DFT results

| compound | case | method | remark | result |
|---|---|---|---|---|
| second transition state in the aqueous cleavage of the Ge-N bond of GeF3-NHGe(OH)3 (a cluster model of the oxidised surface of a nitride of Ge) by F⁻ | 3 further explicit waters, etchant at 1 mol/L, associative path; at this point: Ge-O forms | ωB97M-V/SMD//B3LYP-D4 | - | Ge-N Wiberg bond order (bond to the leaving group) 0.81; central Ge atomic charge (IAO) 1.84 e; intrinsic atomic orbital (IAO) charge of the departing nitrogen -1.09 e; WBI of the forming Ge–O bond 0.07 |
| Hf diffusion along the coincidence interface of Rh(111) with Ti-terminated TiN(111) | matched at 16:13 surface cells, rotated by 13.9°, TiN strained by -0.4% and -0.4% | DFT (r2SCAN) | this method missed its lab check; an idealized interface; metastable, as the host can rebuild around the defect | energy of substitutional Hf paired with an Rh-site vacancy, relative to the lowest-energy Hf state there 1.25 eV |
| amorphous indium gallium zinc oxide with an atomic ratio of In:Ga:Zn = 1:4:1 | O atom (bonded to 1 In, 1 Ga and 1 Zn; 2.99 Å from the defect) at interstitial H (charge +1; as a hydroxyl; nearest metals Ga at 2.4 Å, Zn at 2.5 Å, Ga at 3.1 Å, Ga at 3.2 Å and Ga at 3.3 Å) | DFT (r2SCAN) | such values missed their lab check; a learned potential made the glass; includes a lasting rearrangement of the glass | C_Q(¹⁷O) 4.19 MHz; quadrupole asymmetry parameter η 0.74 |
| bare (0001)-oriented cobalt surface | ordered monolayer of the thiol C11H22S (R-SH → RS* + ½ H2, R = undec-10-enyl), 3.81 molecules per nm², 1 per cell | rev-vdW-DF2 | this kind of calculation missed its lab check | ML thickness (top atom of uncoated substrate to top atom of film, leaving out H) 11.3 Å |